Computed values

At the r2SCAN level, CsH5I2O6F4 (space group P21/c) shows a n(Cs 5p) per atom summed over filled states of 6.0, a barycentre of the filled part of the Cs 5p band referenced to the valence band edge E$_v$ of -5.27 eV, a n(H 1s) per atom summed over filled states of 0.4, a barycentre of the filled part of the H 1s band referenced to the valence band edge E$_v$ of -7.25 eV, a n(I 5p) per atom summed over filled states of 2.1 and a barycentre of the filled part of the I 5p band referenced to the valence band edge E$_v$ of -4.91 eV.
At the r2SCAN level, Ra$_2$YPtO$_6$ (space group Fm$\bar{3}$m, #225) shows a magnetic moment per atom of 0.1 μB/atom.
At the r2SCAN + spin-orbit coupling level, CaAg$_2$Te$_2$ (space group P$\bar{3}$m1, #164) shows a SO split-off energy of 0.66 eV, a valence-band spin-splitting energy of 0.00 meV, a linear spin-splitting coefficient for holes of 0.00 eV Å, a conduction-band spin splitting of 0.00 meV and a spin-splitting parameter α of the conduction band of 0.00 eV Å.
According to r2SCAN+rVV10, Rb$_2$K$_3$InI$_6$ (space group C2/m, #12) has an average Bader volume of Rb of 30.0 Å3, an average Bader volume of K of 23.1 Å3, an average Bader volume of In of 34.5 Å3 and an average Bader volume of I of 61.5 Å3.